Crystal & Symmetry & Theory & Transverse speed of sound in a polycrystal [km/s] & Elastic Debye temperature [K] \\
\hline
SrMnNiGe2 & I-4m2 & r2SCAN & 2.712 & 337.0 \\